{"formula": "BaNiO2", "sg": "Cmcm", "case": "(100) facet, film thickness 11.3 Å", "xc": "r2SCAN+rVV10", "surface energy [J/m²]": 1.42}
{"formula": "ScNiP", "sg": "Pnma", "case": "(001) facet, film thickness 3.5 Å", "xc": "PBEsol", "surface energy [J/m²]": 1.95}